Simulation summary

Q: What does RPBE give for the (001) surface of Rb2Ag2PdTe3 (P21/m)?
A: The RPBE molecular adsorption energy of O2 is -0.44 eV.

Task: estimate the DFT-r2SCAN result for the (20-1) surface of Tb2FeSi2 (C2/m).
Answer: specific surface energy 1.01 J/m²

Q: What does r2SCAN+rVV10 give for CsZr2Ti4GaSi9Te2 (P-4m2)?
A: The formation energy from the elements is -0.71 eV atom⁻¹.

Task: estimate the DFT-r2SCAN result for Ti2Nb3O7(PO4)3 (P2/c).
Answer: ρ 4.11 g/cm3 and decomposition energy ΔEd (compound minus competing phases) 34 meV atom⁻¹

Q: What does DFT-HSE06 give for ZnBe3Se4 (P-43m)?
A: The volume per atom is 18.5 Å3/atom.

Q: What does DFT-r2SCAN give for Pb3CdRu4O14 (R-3m)?
A: The ρ is 8.35 g/cm3, the decomposition energy ΔEd (compound minus competing phases) is 7 meV atom⁻¹, the cohesive energy of the solid is 4.60 eV atom⁻¹ and the electronic density of states at the Fermi level N(EF) is 0.33 per eV per atom.

Q: What does DFT-r2SCAN give for Ru2HfSi (Fm-3m)?
A: The formation energy from the elements is -0.84 eV atom⁻¹.

Q: What does r2SCAN+rVV10 give for the (010) surface plane of EuSc22HfTe12S24 (Pmm2)?
A: The specific surface energy is 0.54 J/m².

Task: estimate the DFT-r2SCAN result for the (001) surface plane of Bi6CdO4(PO4)4 (P-1) (against: InP) (remark: about 1.3 eV more on a face of like energy).
Answer: semilocal IP 6.02 eV and χ (semilocal DFT) 1.93 eV

Task: estimate the DFT-r2SCAN result for the (10-10) surface plane of CrRu3 (P6_3/mmc).
Answer: work function 4.55 eV

Q: What does DFT-HSE06 give for K2GeSe3 (P2_1/c)?
A: The theoretical Eg (direct) is 2.67 eV.

Q: What does DFT-r2SCAN give for the (01-12) surface of Sr3Sc4O9 (R3)?
A: The specific surface energy is 1.09 J/m².

Q: What does DFT-r2SCAN give for Mg2Ga4O2S5Cl2 (P-3m1)?
A: The ρ is 3.38 g/cm3, the decomposition energy ΔEd (compound minus competing phases) is 77 meV atom⁻¹ and the cohesive energy of the solid is 3.95 eV atom⁻¹.

Q: What does DFT-HSE06 give for Sb5O6Cl3 (R-3c)?
A: The theoretical band gap is 3.52 eV.

Task: estimate the DFT-r2SCAN result for PtZn15Sn8Si8P32 (P-4).
Answer: net magnetization 0.00 μ_B/atom

Q: What does r2SCAN+rVV10 give for Cs3HI2 (Amm2)?
A: The theoretical band gap is 3.06 eV.